DFT results

| compound | space group | theory | result |
|---|---|---|---|
| MgOs | P4/nmm, tetragonal | DFT-PBE | mass density 10.45 g cm⁻³; energy above the convex hull of competing phases 123 meV atom⁻¹; E_coh 4.90 eV/atom; DOS at the Fermi level 0.55 per eV per atom |
| WS2, doped with 10^20.7 cm⁻³ Nb, grown at 1100 °C with anion share 0.5 | - | VASP (PBEsol with hybrid band edges) | log₁₀ of the hole density in cm⁻³ 20.70; log₁₀ solid solubility (cm⁻³) 20.40 |
| KAuF6 (potassium hexafluoroaurate(V)) | R-3m, rhombohedral | hybrid DFT (HSE06) | calculated smallest direct band-gap energy Eg,dir 4.39 eV |
| LaCoSn2 | Cmcm | r²SCAN+rVV10 | magnetic moment 0.00 μ_B/atom |